pristine monoclinic ZrO2(-111), surface Zr atom (bonded to 6 O, and to F of the adsorbate; 0.8 Å below the adsorbate-free surface's top heavy atom; one of 2 alike) beside intact adsorbed ClF3, adsorbate coverage of 0.75 per nm² by PBEsol ΔSCF on r2SCAN+rVV10 geometries (remark: its lab check passed, but had no case like this; its calibration, in a metal, may not carry over; at best metastable, as a reacted form is lower; less sure for a transition metal in a compound) → core-level Zr 3d5/2 binding energy (from the vacuum level of the adsorbate-free surface, calibrated to one measured line) 186.39 eV